amorphous In-Zn oxide (In:Zn = 5:1), In atom (bonded to 5 O at 2.07 to 2.15 Å) (the lower in coupling of 2 such), defect-free, quenched sample 4; r2SCAN with semicore states (remark: such values missed their lab check, which had only other elements; a learned potential made the glass); quadrupole coupling C_Q of ¹¹⁵In: -103 MHz
indium zinc oxide (amorphous, 2 In per 1 Zn), In atom (bonded to 5 O at 2.04 to 2.17 Å) (the lower in coupling of 2 such), defect-free quenched configuration #6; LAK on r2SCAN geometries (remark: such values missed their lab check, which had only other elements; a learned potential made the glass); quadrupole coupling C_Q of ¹¹⁵In: -191 MHz
indium gallium oxide (amorphous, 2 In per 1 Ga), In atom (bonded to 6 O; 2.85 Å from the defect) at interstitial H (charge -1; as H on metal; nearest metals Ga at 1.6 Å, In at 2.5 Å, In at 2.8 Å, In at 3.0 Å and Ga at 3.2 Å); HSE06 on r2SCAN geometries (remark: such values missed their lab check, which had only other elements; a learned potential made the glass; usually not the lowest form at this charge); quadrupole coupling C_Q of ¹¹⁵In: 301 MHz
amorphous In₂O₃ (a-In₂O₃), In atom (bonded to 6 O; 3.22 Å from the defect) at an O vacancy holding two H (charge 0; as two H on metals; the missing O was bonded to 3 In; nearest metals In at 2.2 Å, In at 2.3 Å, In at 2.4 Å, In at 3.2 Å and In at 3.2 Å); HSE06 on r2SCAN geometries (remark: such values missed their lab check, which had only other elements; a learned potential made the glass); quadrupole coupling C_Q of ¹¹⁵In: 285 MHz